crystal, symmetry, system, theory, volume [Å³ per atom]
TaNb2C3, Immm, +0.5% biaxial strain in the (001) plane, DFT-PBE, 11